Formula, Space group, System, Method, Remark, Result
ferberite (iron tungstate), -, (010) face, r2SCAN+rVV10, -, electron affinity at the semilocal level 4.16 eV; semilocal IP 4.46 eV
cubic perovskite KO₃U, -, -, r2SCAN, -, volume expansion upon Li insertion 78.1 %; average lithium insertion voltage -0.05 V; mean lithium binding energy at interstitial sites -0.05 eV; energy above competing phases after full Li insertion 169 meV per atom
3R-AgO₂Sc, -, -, "HSE06 with spin-orbit coupling where it matters, at 300 K", -, "m*_DOS,e (HSE06) 0.77 m_0"
Ba₂CrO₆Sb, P6₃/mmc, -, HSE06, -, calculated E_gap 2.08 eV
RbAlTe2, I4/mcm, (110) surface, r2SCAN+rVV10, -, ionization energy 3.23 eV
Be₂GeP₄Si, I4̄, (211) face, r2SCAN+rVV10, -, surface energy per unit area 1.44 J/m²
SSb₃Zr₅, P6₃/mcm, (112̄2) face, the study of adsorption in HSE06+D4 (starting from r2SCAN's structures), -, energy of adsorption of hydrogen from D4-corrected HSE06 -1.10 eV
Mn5Ir, Cmmm, (001) surface, r2SCAN, -, surface energy per unit area 2.06 J/m²
AgO₂, P4₂/mnm, -, r2SCAN, -, formation energy from the elements 0.27 eV per atom
Br₄I₃Nb₃S, P3m1, -, rev-vdW-DF2, -, magnetic moment 0.00 μB/atom
CdRb₂Se₄Si, I4̄2m, (110) face, r2SCAN, -, ionization energy 3.52 eV
Co₁₃Fe₄Sm₂, C2/m, -, r2SCAN, 4f moments left out, magnetic moment 1.69 μB/atom